DFT results

GaAl4PSb4 (Imm2) | PET-MAD-S 1.6 (machine-learned potential) | Debye temperature from elastic constants: 295.9 K
GaInSTe (P-6m2), phosphorus substituting for tellurium, sublattice concentration 1/8 | HSE06+D3(BJ) | substitution energy E_sub: 1.02 eV
dimagnesium silicate (P-3m1), manganese substituting for silicon, sublattice concentration 1/6 | PBEsol | net magnetic moment of the simulation cell (spin only): 3 Bohr magnetons | largest single-site spin moment (m_max): 2.296 Bohr magnetons
Hf2O (010) (Pnnm), 8.5 Å thick film | r²SCAN | near-Fermi-level density of states (DOS, window half-width ≈ 0.2 eV): 0.928 states/eV per atom
PtCs3O4 (100) (I4/mmm), 13.5 Å thick film | r²SCAN | surface energy per unit area: 0.43 J m-2
La2Ni3IrGe4 (Cmm2) | HSE06 | near-Fermi-level density of states (DOS, window half-width ≈ 0.4 eV): 0.442 states/eV per atom
CaTi2O4-type magnesium aluminum oxide, phosphorus substituting for oxygen (next to 2 Al and 2 Mg), sublattice concentration 1/40 | PBEsol | substitution energy E_sub: 9.44 eV
WHfN2 (P-6) | PBEsol | ΔEf: -1.20 eV/atom
ordered CdSe0.75Te0.25 (Amm2), sulfur substituting for tellurium, sublattice concentration 1/4 | r2SCAN+SOC (remark: doubtful: it includes the strain energy of another functional's geometry) | substitution energy E_sub: -0.65 eV
Pb3CdS4 (Imm2) | r²SCAN | ΔEf: -0.64 eV/atom
CuGd3O6 (110) (P-1), 5.9 Å thick film | PBEsol | largest single-site spin moment (m_max): 6.825 Bohr magnetons
Ni5Pt (10-10) (P-3m1), 8.9 Å thick film | r²SCAN | surface energy per unit area: 2.10 J m-2
MoZr2HfC4 (11-20) (R3m), 4.8 Å thick film | r2SCAN+SOC (remark: doubtful: it includes the strain energy of another functional's geometry) | surface energy per unit area: 3.33 J m-2
GaAlS2Se (Cm) | PET-OMat-S (machine-learned potential) | cell volume per atom: 23.6 Å3/atom
Zr2Sc3N4 (10-11) (R-3m), 8.3 Å thick film | PBEsol | calculated band gap: 0.00 eV
Zn4YCa (100) (Immm), 4.4 Å thick film | r²SCAN | surface energy per unit area: 1.03 J m-2